DFT results

## rhombohedral Fe₄Te₃S₅ in R3, No. 146
DFT-PBE results
remark: doubtful
formation energy referenced to the Pa3̄ phases of FeTe₂ and FeS₂: 89.23 meV/atom